According to r2SCAN meta-GGA, Ta at the coincidence interface of Rh(111) with cubic (3C) SiC(111) terminated by Si (solute coverage 1 atom per 0.75 nm², 4:3 coincidence cell, 30° rotation, SiC strained 0.7% and 0.7%) (remark: not checked against measurements; an idealized interface, with no sites tried inside the SiC) has a ΔE_seg for the most stable segregation site, bulk Rh substitutional reference (negative = attractive) of -0.11 eV.

According to GGA-PBEsol, Si at the coincidence interface of Rh(111) with Ti(0001) (one solute atom per 1.00 nm², matched at 16:13 surface cells, rotated by 13.9°, Ti strained by 1.6% and 1.6%) (remark: not checked against measurements; an idealized interface, with no sites tried inside the Ti; a lower structure may exist) has a ΔE_seg for the most stable segregation site, bulk Rh substitutional reference (negative = attractive) of 0.02 eV.

At the r2SCAN meta-GGA level, Ti at the coincidence boundary between Rh (111) and TiN (001) (solute coverage 1 atom per 1.00 nm², 16:11 coincidence cell, 4.3° rotation, TiN strained 2.4% and -0.8%) (remark: not checked against measurements; an idealized interface, with no sites tried inside the TiN) shows a ΔE_seg for the most stable segregation site, bulk Rh substitutional reference (negative = attractive) of -0.14 eV.

At the r2SCAN meta-GGA level, Cr segregant at the Al-terminated Rh(111)/α-Al2O3(0001) coincidence interface (solute on an Rh site, 3.2 Å from the interface, 0.75 nm²/solute, 3:1 matched surface cells, rotated 30°, Al2O3 strained by -2.2%/-2.2%) (remark: not checked against measurements; an idealized interface, with no sites tried inside the Al2O3; the cell's two interfaces act on each other across the thin layer; the host has moments that may be an artifact) shows a segregation energy ΔE_seg from a bulk Rh substitutional site (negative if bound) of -0.27 eV.

According to GGA-PBEsol, Zn impurity at the Σ7 (321)[-111] symmetric tilt grain boundary of face-centered cubic Rh (A = 0.81 nm² per solute) (remark: the same calculation in r2SCAN missed its lab check) has a ΔE_seg for the most stable segregation site, bulk Rh substitutional reference (negative = attractive) of -0.22 eV.

According to r2SCAN meta-GGA, molybdenum at the coincidence-lattice interface between Rh(111) and the N-terminated (000-1) face of wurtzite-structure AlN (solute coverage 1 atom per 0.75 nm², 4:3 coincidence cell, 30° rotation, AlN strained -0.1% and -0.1%) (remark: not checked against measurements; an idealized interface, with no sites tried inside the AlN) has a ΔE_seg for the most stable segregation site, bulk Rh substitutional reference (negative = attractive) of -0.24 eV.

At the GGA-PBEsol level, Al at the Rh(111)/α-quartz SiO2(0001) coincidence interface with O-terminated SiO2 (solute coverage 1 atom per 0.81 nm², 13:4 coincidence cell, 13.9° rotation, SiO2 strained -1.5% and -1.5%) (remark: not checked against measurements; an idealized interface, with no sites tried inside the SiO2; may depend strongly on the coverage) shows a ΔE_seg for the most stable segregation site, bulk Rh substitutional reference (negative = attractive) of -2.47 eV.